Q: What does r2SCAN give for a Pb_In center (site 3 of 3) in monoclinic InAlP2 (Pm) (site fraction 1/6) (remark: doubtful)?
A: The net spin magnetisation per cell is 0.111 μ_B and the largest single-site spin moment (m_max) is 0.020 μ_B.